Within LDA, ordered Cs0.2Rb0.8I (Immm) is found to have a direction-averaged hole mass m_h (harmonic mean) of 0.920 m_0.
Within PBEsol, CsK2Ag3C6 (C2/m) (remark: doubtful: it relaxed to a cell whose proportions differ from the given one's by over 8%) is found to have a direction-averaged hole mass m_h (harmonic mean) of 0.967 m_0, a G_Hill of 13.86 GPa, a VRH-averaged elastic modulus E of 35.92 GPa, a maximum zone-centre phonon frequency ω_max of the modelled cell of 1976 cm⁻¹, a formation energy referenced to the P4/mmm phases of CsAgC2 and KAgC2 of 12.67 meV/atom and a Voigt-Reuss-Hill Poisson ratio ν_VRH of 0.296.
Within LDA, AgAl3As2Se2 (P-4m2) is found to have a direction-averaged hole mass m_h (harmonic mean) of 0.297 m_0, a G_Hill of 26.99 GPa, a VRH-averaged elastic modulus E of 71.95 GPa, an elastic stiffness c11 of 118.6 GPa and an elastic stiffness c12 of 36.40 GPa.
Within PBEsol, AgNb3O8 (C2/c) is found to have a direction-averaged hole mass m_h (harmonic mean) of 2.148 m_0, a G_Hill of 43.00 GPa, a VRH-averaged elastic modulus E of 116.0 GPa, a Voigt-Reuss-Hill Poisson ratio ν_VRH of 0.349 and a v_L (polycrystal) of 5.665 km s⁻¹.